DFT results

formula  case  functional  remark  result
pair of neutral Ni and Zn atoms in vacuum  in the lowest electronic state located  scalar-relativistic r²SCAN  -  energy of the second-lowest electron configuration found relative to the lowest at r = 0.8 Å 0.01 eV; energy of the second-lowest electron configuration found relative to the lowest at r = 0.9 Å 0.33 eV; energy of the second-lowest electron configuration found relative to the lowest at r = 1 Å 0.14 eV; energy of the second-lowest electron configuration found relative to the lowest at r = 1.1 Å 0.19 eV; energy of the second-lowest electron configuration found relative to the lowest at r = 1.2 Å 0.20 eV; energy of the second-lowest electron configuration found relative to the lowest at r = 1.3 Å 0.34 eV
cyclo[C(CH2CH3)(SiCl2)CHCHCHCH]* → cyclo[C(CH2CH3)(SiCl)CHCHCHCH]* + Cl* on Ni/Si-terminated NiSi(111)  -  rev-vdW-DF2  not checked against measurements; the surface itself rearranges  ΔrE for separately adsorbed species -0.57 eV
hydroxylated α-Al2O3(0001), with 15.3 bridging OH per nm²  band of the O-H stretch of weakly hydrogen-bonded OH bonded to two Al (3 modes per cell) at the reacting site after the step O-H* + MoCl5 → O-MoCl4* + HCl, 1.4 nm² cell  rev-vdW-DF2  the product may have lower forms  average bond length for the stretching mode 0.976 Å
Al-doped antipolar orthorhombic Pbca Hf0.5Zr0.5O2 with 6.25% Al on the cation sites and 1.56% charge-compensating O vacancies on the O sites  -2% biaxial strain relative to the polar phase's (111) plane, lowest-energy orientation for this phase, one Hf15Zr15Al2O63 SQS cell  r2SCAN  not checked against measurements  shortest lattice parameter of the pseudocubic cell 4.969 Å; intermediate edge length of the pseudocubic cell 5.036 Å; largest of the three pseudocubic cell lengths 5.193 Å